Calculated properties

amorphous InGaZnO4 of low density (4.75 g/cm³), O atom (of a hydroxyl; neighbours Zn at 1.90 Å (which has 4 O), In at 2.12 Å (5 O); H at 0.992 Å; 0.99 Å from the defect) at interstitial H (charge -1; as a hydroxyl; nearest metals Zn at 2.5 Å, In at 2.7 Å, In at 2.7 Å, Ga at 2.9 Å and Ga at 3.6 Å) / HSE06 ΔSCF on r²SCAN geometries (remark: a learned potential made the glass; it may ionize in a larger cell; metals trap two of the electrons, and in HSE06 such forms are almost never as stable as charge +1; without the cell's charged background, about 0.2 eV higher per unit of positive charge) / O 1s chemical shift in binding energy, referenced to the average of all O sites in the defect-free film 0.60 eV